| crystal | space group | system | method | result |
|---|---|---|---|---|
| cubic BaZrO3 | Pm-3m | +2.4% uniaxial strain along [111], other dimensions held | PET-MAD-S 1.6 (machine-learned potential) | strain energy Es 6.815 meV/atom; uniaxial tensile stress (negative in compression) 6.019 GPa |
| ferroelectric orthorhombic hafnium oxide | - | (001) plane strained biaxially by +1.5% | DFT-LDA | strain energy Es 7.426 meV/atom; average of the two in-plane principal stresses (tension taken as positive) 7.239 GPa |
| KCu3MnS4 | P-43m, no. 215 | (001) plane strained biaxially by -0.75% | MACE-MPA-0 (machine-learned potential) | strain energy Es 0.297 meV/atom; average of the two in-plane principal stresses (tension taken as positive) -0.301 GPa |
| AlBN2 | R3m, no. 160 | (0001) plane strained biaxially by +1% | DFT-LDA | strain energy Es 2.886 meV/atom; average of the two in-plane principal stresses (tension taken as positive) 5.792 GPa |
| PZT 50/50 | Pmm2, no. 25 | (010) plane strained biaxially by +1% | PET-OMAD-S+D3(BJ) (machine-learned potential) | strain energy Es 1.766 meV/atom; average of the two in-plane principal stresses (tension taken as positive) 2.069 GPa |
| BaSrRu2O6 | Imm2, no. 44 | +1.5% uniaxial deformation along [010] | SevenNet-0 (machine-learned potential) | strain energy Es 1.022 meV/atom; uniaxial tensile stress (negative in compression) 1.677 GPa |
| wurtzite H4NF | - | [1-100], [0001] shear strain component = +6.75% | CHGNet 0.3.0+D3(BJ) (machine-learned potential) | strain energy Es 0.376 meV/atom; shear stress τ 0.193 GPa |
| Ge2Si | I-4m2, no. 119 | (001) plane strained biaxially by +1% | r2SCAN meta-GGA | strain energy Es 1.896 meV/atom; average of the two in-plane principal stresses (tension taken as positive) 1.501 GPa |
| Ru9Rh | P-6m2, no. 187 | -3% biaxial strain parallel to (0001), zero out-of-plane strain | GFN1-xTB (tight binding) | strain energy Es 46.33 meV/atom; average of the two in-plane principal stresses (tension taken as positive) -19.56 GPa |
| HfSi2O6 | C222, no. 21 | [001], [100] shear strain component = +3% | PET-OMat-S (machine-learned potential) | strain energy Es 0.436 meV/atom; shear stress τ 0.473 GPa |
| Mn2CoNi | P4/mmm, no. 123 | [100], [001] shear strain component = +2.4% | MACE-MPA-0 (machine-learned potential) | strain energy Es 2.811 meV/atom; shear stress τ 3.058 GPa |
| In2PAs | P-4m2 | -2% biaxial strain in the (100) plane | GFN1-xTB (tight binding) | strain energy Es 6.062 meV/atom; average of the two in-plane principal stresses (tension taken as positive) -1.768 GPa |
| Si2GeO6 | C2, no. 5 | (001) plane strained biaxially by +3% | rigid-ion Morse (force field) | strain energy Es 5.369 meV/atom; average of the two in-plane principal stresses (tension taken as positive) 2.018 GPa |
| Ga4PAs2Sb | Amm2, no. 38 | -1% uniaxial deformation along [010] | GFN1-xTB (tight binding) | strain energy Es 0.633 meV/atom; uniaxial tensile stress (negative in compression) -0.824 GPa |
| Si2CN4 | Aea2, no. 41 | +2% biaxial strain parallel to (001), zero out-of-plane strain | DFT (PBE) | strain energy Es 14.49 meV/atom; average of the two in-plane principal stresses (tension taken as positive) 8.534 GPa |
| FeCoNi2B2 | Fmm2, no. 42 | [100], [010] shear strain component = +0.75% | SevenNet-l3i5 (machine-learned potential) | strain energy Es 0.147 meV/atom; shear stress τ 0.724 GPa |
| ReO3-type tungsten trioxide | - | (001) plane strained biaxially by +0.5% | DFT (PBE) | strain energy Es 1.050 meV/atom; average of the two in-plane principal stresses (tension taken as positive) 3.156 GPa |
| HfSnS4 | P3m1, no. 156 | +2% biaxial strain parallel to (0001), zero out-of-plane strain | PET-OMat-S+D3(BJ) (machine-learned potential) | strain energy Es 9.217 meV/atom; average of the two in-plane principal stresses (tension taken as positive) 3.158 GPa |
| L10 iron platinum | - | +1.5% biaxial strain parallel to (001), zero out-of-plane strain | PET-OMat-S (machine-learned potential) | strain energy Es 7.304 meV/atom; average of the two in-plane principal stresses (tension taken as positive) 1.540 GPa |
| ordered TlCl0.5I0.5 | Amm2, no. 38 | (001) plane strained biaxially by -1.6% | rev-vdW-DF2 | strain energy Es 2.669 meV/atom; average of the two in-plane principal stresses (tension taken as positive) -0.720 GPa |
| Al2PAs | R3m | -0.5% biaxial strain in the (0001) plane | r2SCAN meta-GGA | strain energy Es 0.665 meV/atom; average of the two in-plane principal stresses (tension taken as positive) -0.938 GPa |
| HfZrTi2N4 | Pmmm | +0.8% biaxial strain in the (010) plane | MACE-MPA-0 (machine-learned potential) | strain energy Es 2.390 meV/atom; average of the two in-plane principal stresses (tension taken as positive) 4.295 GPa |
| FeCo3 | Pmm2, no. 25 | (001) plane strained biaxially by +1% | EAM (force field) | strain energy Es 1.621 meV/atom; average of the two in-plane principal stresses (tension taken as positive) 2.317 GPa |
| Fe2Co2Pd | I4mm | +1.5% biaxial strain in the (100) plane | EAM (force field) | strain energy Es 1.925 meV/atom; average of the two in-plane principal stresses (tension taken as positive) 1.759 GPa |